Task: estimate the DFT (r2SCAN) result for Au6In (R-3).
Answer: average Au Bader charge -0.12 e and average In Bader charge 0.73 e

Task: estimate the DFT (r2SCAN) result for La2Zr2O7 (Cmc21).
Answer: average La Bader charge 2.18 e, average Zr Bader charge 2.64 e and average O Bader charge -1.38 e

Task: estimate the DFT (r2SCAN) result for BaZn4Ge3 (P4/mmm).
Answer: average Ba Bader charge 1.22 e, average Zn Bader charge 0.22 e and average Ge Bader charge -0.70 e

Q: What does DFT (r2SCAN) give for CsBF4 (Pnma)?
A: The average Cs Bader charge is 0.96 e, the average B Bader charge is 2.52 e and the average F Bader charge is -0.87 e.

Q: What does r²SCAN+rVV10 give for C2HCuN4O2 (P212121)?
A: The average Cu Bader charge is 0.83 e, the average C Bader charge is 1.28 e, the average O Bader charge is -0.51 e, the average N Bader charge is -0.63 e and the average H Bader charge is 0.16 e.

Task: estimate the r²SCAN+U+rVV10 result for Tl5CoCl8 (I-4m2).
Answer: average Tl Bader charge 0.74 e, average Co Bader charge 1.38 e and average Cl Bader charge -0.63 e

Task: estimate the r²SCAN+U result for LiNiF4 (C2/m).
Answer: average Li Bader charge 0.92 e, average Ni Bader charge 1.75 e and average F Bader charge -0.67 e

Q: What does r²SCAN+rVV10 give for C21H13ClO (P-1)?
A: The average C Bader charge is 0.03 e, the average H Bader charge is 0.06 e, the average O Bader charge is -1.19 e and the average Cl Bader charge is -0.27 e.

Task: estimate the DFT (r2SCAN) result for YPt5Ge2 (Immm).
Answer: average Y Bader charge 1.89 e, average Pt Bader charge -0.60 e and average Ge Bader charge 0.56 e

Q: What does DFT (r2SCAN) give for Ca4Pd2Ag5 (P2/m)?
A: The average Ca Bader charge is 1.39 e, the average Pd Bader charge is -1.12 e and the average Ag Bader charge is -0.66 e.

Q: What does DFT (r2SCAN) give for BaO2 (Pnma)?
A: The average Ba Bader charge is 1.59 e and the average O Bader charge is -0.80 e.

Task: estimate the DFT (r2SCAN) result for La5Pb3C (P63/mcm).
Answer: average La Bader charge 1.39 e, average Pb Bader charge -1.66 e and average C Bader charge -1.98 e

Q: What does r²SCAN+U give for Cs2Np2(PO4)F7 (P21/c)?
A: The average Cs Bader charge is 0.93 e, the average Np Bader charge is 2.83 e, the average P Bader charge is 3.88 e, the average O Bader charge is -1.51 e and the average F Bader charge is -0.76 e.

Task: estimate the DFT (r2SCAN) result for Sr4IrO6 (R-3c).
Answer: average Sr Bader charge 1.56 e, average Ir Bader charge 1.56 e and average O Bader charge -1.30 e

Task: estimate the r²SCAN+rVV10 result for C13H14Cl2F6N3P (P-1).
Answer: average C Bader charge 0.30 e, average H Bader charge 0.11 e, average P Bader charge 3.99 e, average N Bader charge -1.31 e, average Cl Bader charge -0.23 e and average F Bader charge -0.83 e

Q: What does r²SCAN+rVV10 give for K2UPuSe4 (P2/m)?
A: The average K Bader charge is 0.80 e, the average U Bader charge is 1.87 e, the average Pu Bader charge is 1.69 e and the average Se Bader charge is -1.29 e.